Calculated properties

formula, system, functional, remark, initial-state Ga 1s binding-energy shift (relative to its element's mean in the defect-free film) [eV], initial-state Ga 1s binding-energy shift (relative to the same atom without the defect) [eV]
amorphous ternary oxide containing indium and gallium in a mole ratio of 2 to 1, "Ga atom (bonded to 6 O; 3.80 Å from the defect) at an O vacancy (charge 0; the missing O was bonded to 4 In; nearest metals In at 1.6 Å, In at 2.2 Å, In at 2.2 Å, In at 2.6 Å and In at 3.6 Å)", DFT (r2SCAN), not checked against measurements; a learned potential made the glass; with the core hole its sign may differ, -0.21, 0.09